According to SOGGA, Cd2MnSe3 (P6_3mc, #186) (remark: not the ground state) has a ΔH_f of -0.39 eV per atom.